First-principles data

gaseous Cu(C8H15N2)2 (C8H15N2 has SMILES CC[N-]C(C)=CC(C)=NC), from the crystal with space group P-1, 4 formula units per primitive cell by r²SCAN on an unrelaxed geometry taken from a crystal => energy of the S = 3/2 state relative to the S = 1/2 state 248 kJ/mol
Si-centred dangling bond with mixed Si₂O back-bonding near SiO2 on Si-strained Si0.75Ge0.25(001), 0.7 Å into the Si0.75Ge0.25 from interface 2, total charge 0, reaction: Si• + H2O → Si-OH + H by r²SCAN+rVV10 + transition-state theory with a kT/h prefactor (remark: one path at one site in one model; the released atom ends up bonded, not free; not checked against measurements) => base-10 logarithm of the reverse rate constant (s⁻¹) including zero-point energy at 125 °C -3.0, base-10 logarithm of the reverse rate constant (s⁻¹) including zero-point energy at 400 °C 3.7
short-circuited WSi2(110)/wurtzite GaN(0001)/WSi2(110) capacitor, 8 cation planes thick, tetragonal WSi2 strained to fit the film, abrupt single-domain model, planes counted from the interface that the polarization points away from by r²SCAN+rVV10 (remark: not checked against measurements; the electrode is strained by up to 6.1%; an electrode reconstructed) => polar cation–anion offset (out of plane, cation plane no. 7) 0.65 Å, polar cation–anion offset (out of plane, cation plane no. 8) 0.70 Å
EtOH adsorbed on Si(111), with one H on each top Si atom, coverage 0.87 per nm², intact by r²SCAN+rVV10 => net QTAIM charge of the adsorbate -0.02 e, change in vacuum level on adsorption -0.06 eV
GaN, F_N center, net spin 0 μB at charge +2 and 1 μB at charge +1 by hybrid DFT (HSE06) (remark: one charge is never the lowest (negative U); such values missed their lab check) => Franck–Condon relaxation energy in charge state +2 after a vertical transition from charge state +1 1.23 eV
Si–C scission (cluster: SiF3-CH3, model for: low-k OSG, etchant: aq. OH⁻), 4 further explicit waters, etchant at 1 mol/L, associative path by r²SCAN-D4/SMD//B3LYP-D4 (remark: this method missed its lab check; the change with temperature is unreliable) => log10 of the Eyring rate constant per bond (s⁻¹) at 80 °C and 1 M etchant -5.5
V–Mn pair (neutral atoms, isolated), lowest electronic state found, relative to the separate atoms by scalar-relativistic PBE0 (remark: not checked against measurements) => potential energy of interaction with the atoms 1.1 Å apart 25.45 eV, potential energy of interaction with the atoms 1.2 Å apart 12.83 eV, potential energy of interaction with the atoms 1.3 Å apart 6.031 eV, potential energy of interaction with the atoms 1.4 Å apart 2.737 eV, potential energy of interaction with the atoms 1.5 Å apart 1.127 eV, potential energy of interaction with the atoms 1.6 Å apart 0.319 eV
amorphous HfO2 with 6.7 OH per 100 Å² of surface, reaction O-[C5H13O2Si]* + Hf(OtBu)4 → O-Hf(OtBu)3* + [C5H13O2Si]OtBu* (Hf(OtBu)4 = tetrakis(tert-butoxo)hafnium) at a full inhibitor layer of trimethoxy(propyl)silane (bound by Si(nPr)(OMe)3 + H* → SiC5H13O2* + CH4O; 2.5 per nm²), less one molecule per cell,, 1.19 nm² cell by rev-vdW-DF2//r²SCAN+rVV10 (remark: not checked against measurements; an unconfirmed saddle; one patch of a glass that a learned potential made) => TS energy relative to separated reactants 1.17 eV